Computed values

DFT (LDA) predicts that Al3As2Sb (space group Imm2, #44) (+2.4% [100] uniaxial strain, lateral dimensions fixed) has a total energy per atom referenced to zero strain of 5.290 meV/atom and a tension-positive uniaxial stress of 2.859 GPa.
MS2 predicts that Nowotny–Juza LiMgAs (+1.5% uniaxial strain parallel to [001]) has a total energy per atom referenced to zero strain of 1.171 meV/atom and a tension-positive uniaxial stress of 1.354 GPa.
DFT-PBE gives Bi3AlO6 (space group R3, #146) (under biaxial strain of -3% in the (0001) plane) a total energy per atom referenced to zero strain of 14.72 meV/atom and an average in-plane stress (σxx + σyy)/2 (tensile > 0) of -4.849 GPa.
DFT-PBEsol gives Zr3HfO8 (space group P-4m2, #115) (under biaxial strain of -1.5% in the (110) plane) a total energy per atom referenced to zero strain of 6.949 meV/atom and an average in-plane stress (σxx + σyy)/2 (tensile > 0) of -6.909 GPa.
MACE-MPA-0 (machine-learned potential) gives MnFe2 (space group C2/m, #12) (under biaxial strain of -0.8% in the (010) plane) a total energy per atom referenced to zero strain of 1.137 meV/atom and an average in-plane stress (σxx + σyy)/2 (tensile > 0) of -2.259 GPa.
PET-OMat-S (machine-learned potential) gives Pb2SnTiO6 (space group Pmm2, #25) (sheared by +6.75% between the [100] and [010] axes) a total energy per atom referenced to zero strain of 16.30 meV/atom and a shearing stress (τ) of 5.218 GPa.
DFT-PBE predicts that Li4Au3Cu3Ge2 (space group Cm) (+3.6% biaxial strain in the (010) plane) (remark: doubtful) has a total energy per atom referenced to zero strain of 15.16 meV/atom.
PW91 predicts that a sheet of Mo3Se5S (+0.75% biaxial strain in its plane) has a total energy per atom referenced to zero strain of 1.329 meV/atom and an average in-plane stress (tensile positive) of 0.997 N/m.
MACE-MPA-0+D3(BJ) (machine-learned potential) predicts that YSc2Al2N5 (space group R3m) (+1.5% biaxial strain in the (10-10) plane, other dimensions held) has a total energy per atom referenced to zero strain of 7.352 meV/atom and an average in-plane stress (σxx + σyy)/2 (tensile > 0) of 7.110 GPa.
DFT-PBEsol gives GaAlN2 (space group P3m1, #156) (+1% biaxial strain in (0001), no Poisson relaxation) a total energy per atom referenced to zero strain of 3.291 meV/atom and an average in-plane stress (σxx + σyy)/2 (tensile > 0) of 4.722 GPa.
CHGNet 0.3.0 (machine-learned potential) gives HfO2 (space group P42/nmc, #137) (under biaxial strain of -2% in the (001) plane) a total energy per atom referenced to zero strain of 14.05 meV/atom and an average in-plane stress (σxx + σyy)/2 (tensile > 0) of -9.965 GPa.
DFT-PBEsol predicts that CPb3 (space group P-4m2) (+1% biaxial strain in the (001) plane) (remark: doubtful) has a total energy per atom referenced to zero strain of 0.994 meV/atom.
GFN1-xTB (tight binding) predicts that a sheet of MoSe2 (-1.2% uniaxial strain in its plane, at right angles to a shortest lattice vector) has a total energy per atom referenced to zero strain of 1.113 meV/atom and a 2D uniaxial stress σ (positive in tension) of -0.925 N/m.
PET-OMat-S (machine-learned potential) predicts that HfZrN (space group Pm) (+1.5% biaxial strain in the (001) plane) has a total energy per atom referenced to zero strain of 6.109 meV/atom and an average in-plane stress (σxx + σyy)/2 (tensile > 0) of 3.638 GPa.
DFT-PBE predicts that KLiTa2O6 (space group Pmm2, #25) (-1.6% uniaxial strain parallel to [010]) has a total energy per atom referenced to zero strain of 3.362 meV/atom and a tension-positive uniaxial stress of -4.984 GPa.
DFT-PBEsol gives HfZrO4 (space group P-4m2) (+4.5% shear strain between [001] and [110]) a total energy per atom referenced to zero strain of 2.128 meV/atom and a shearing stress (τ) of 1.411 GPa.
SevenNet-0 (machine-learned potential) predicts that In2Al4AsPSb4 (space group P3m1, #156) (sheared by +3.38% between the [1-100] and [11-20] axes) has a total energy per atom referenced to zero strain of 1.840 meV/atom and a shearing stress (τ) of 0.593 GPa.
DFT-PBEsol gives WRu3O8 (space group P2/m, #10) (under biaxial strain of +3% in the (001) plane) a total energy per atom referenced to zero strain of 14.18 meV/atom and an average in-plane stress (σxx + σyy)/2 (tensile > 0) of 7.479 GPa.
Tersoff (force field) gives GeSi4 (space group R3m) (+2% uniaxial strain along [0001]) a total energy per atom referenced to zero strain of 4.179 meV/atom and a tension-positive uniaxial stress of 3.256 GPa.
EAM (force field) gives Ti3Al5 (space group Pmmm) (+3% biaxial strain in the (001) plane) a total energy per atom referenced to zero strain of 13.38 meV/atom and an average in-plane stress (σxx + σyy)/2 (tensile > 0) of 3.898 GPa.
PET-OMAD-S (machine-learned potential) gives ScCu2InO4 (space group C2/m, #12) (-3% biaxial strain in (001), no Poisson relaxation) a total energy per atom referenced to zero strain of 29.85 meV/atom and an average in-plane stress (σxx + σyy)/2 (tensile > 0) of -13.03 GPa.
DFT-PBEsol gives GeSc2Se2Te2 (space group I-4m2, #119) (under biaxial strain of -1% in the (001) plane) a total energy per atom referenced to zero strain of 2.870 meV/atom and an average in-plane stress (σxx + σyy)/2 (tensile > 0) of -1.679 GPa.
SevenNet-l3i5 (machine-learned potential) predicts that PtPdSi (space group P-62m, #189) (under biaxial strain of -0.5% in the (0001) plane) has a total energy per atom referenced to zero strain of 0.405 meV/atom and an average in-plane stress (σxx + σyy)/2 (tensile > 0) of -0.880 GPa.
PET-MAD-S 1.6 (machine-learned potential) gives AgCu2Sn (space group Amm2, #38) (under biaxial strain of +1.5% in the (100) plane) a total energy per atom referenced to zero strain of 2.531 meV/atom and an average in-plane stress (σxx + σyy)/2 (tensile > 0) of 1.711 GPa.